{"formula": "amorphous SiO2 slab bearing 1.4 free OH groups per square nanometer", "case": "one impact of a neutral 50 eV Ar atom, incident at 75° from the normal, on a line that passes 1.57 Å from O 0.6 Å below the top and 1.87 Å from O 0.4 Å below the top, slab at 0 K", "xc": "r2SCAN molecular dynamics", "remark": "not checked against measurements; one trajectory, not a mean; a learned potential made the glass", "final translational energy E_f of scattered Ar [eV]": 39.77, "scattered Ar energy normalized to its incident energy [%]": 79.5, "angle between the outgoing direction of the reflected Ar and the surface normal [degrees]": 72, "lab-frame scattering angle of reflected Ar w.r.t. its incident direction [degrees]": 33}
{"formula": "bare monoclinic HfO2(-111)", "case": "one impact of a neutral 25 eV Ar atom, incident along the normal, aimed at a point 0.1 Å from the highest atom, which is O, on a line that passes 0.10 Å from O at the top and 1.82 Å from Hf 0.9 Å below the top, slab at 0 K", "xc": "r2SCAN molecular dynamics", "remark": "not checked against measurements; one trajectory, not a mean", "final translational energy E_f of scattered Ar [eV]": 0.46, "scattered Ar energy normalized to its incident energy [%]": 1.9, "angle between the outgoing direction of the reflected Ar and the surface normal [degrees]": 26, "lab-frame scattering angle of reflected Ar w.r.t. its incident direction [degrees]": 154}
{"formula": "Si(100)-(2×1):Cl with one Cl per dimer Si atom", "case": "one impact of a neutral 50 eV Ar atom, incident at 75° from the normal, on a line that passes 1.52 Å from Cl 1.9 Å above the top and 0.90 Å from Cl 1.9 Å above the top, slab at 0 K", "xc": "r2SCAN molecular dynamics", "remark": "not checked against measurements; one trajectory, not a mean", "final translational energy E_f of scattered Ar [eV]": 41.29, "scattered Ar energy normalized to its incident energy [%]": 82.6, "angle between the outgoing direction of the reflected Ar and the surface normal [degrees]": 68, "lab-frame scattering angle of reflected Ar w.r.t. its incident direction [degrees]": 37}
{"formula": "rearranged amorphous Si3N4 with NH2 and NH groups", "case": "one impact of a neutral 50 eV Ar atom, incident along the normal, on a line that passes 1.12 Å from N 4.2 Å below the top and 0.41 Å from Si 5.2 Å below the top, slab at 0 K", "xc": "r2SCAN molecular dynamics", "remark": "not checked against measurements; one trajectory, not a mean; a learned potential made the glass", "final translational energy E_f of scattered Ar [eV]": 2.74, "scattered Ar energy normalized to its incident energy [%]": 5.5, "angle between the outgoing direction of the reflected Ar and the surface normal [degrees]": 31, "lab-frame scattering angle of reflected Ar w.r.t. its incident direction [degrees]": 149}
{"formula": "uncovered W(110) substrate", "case": "one impact of a neutral 15 eV Ar atom, normal incidence, aimed 0.1 Å from the topmost W atom, impact parameters 0.10 Å to top-layer W and 1.48 Å to W lying 2.1 Å below the top, slab temperature 0 K", "xc": "r2SCAN molecular dynamics", "remark": "not checked against measurements; one trajectory, not a mean", "final translational energy E_f of scattered Ar [eV]": 8.09, "scattered Ar energy normalized to its incident energy [%]": 53.9, "angle between the outgoing direction of the reflected Ar and the surface normal [degrees]": 6, "lab-frame scattering angle of reflected Ar w.r.t. its incident direction [degrees]": 174}
{"formula": "(0001) plane of graphite", "case": "one impact of a neutral 5 eV Ar atom, 60° off-normal incidence, aimed along a line 1.79 Å from one top-layer C atom and 1.37 Å from another, substrate temperature 0 K", "xc": "PBEsol molecular dynamics", "remark": "not checked against measurements; one trajectory, not a mean", "final translational energy E_f of scattered Ar [eV]": 3.84, "scattered Ar energy normalized to its incident energy [%]": 76.9}